Simulation summary

* CuV2O6 [P-1]: LC-ωPBE (remark: doubtful: the cell's symmetry or starting geometry may have kept it from a lower structure) theoretical E_gap 8.46 eV
* orthorhombic CuHg5Ag [Imm2, no. 44], on the lattice of AgAu5Cu: PBEsol density of states N(E) averaged over approximately E_F ± 0.2 eV 0.288 states/eV per atom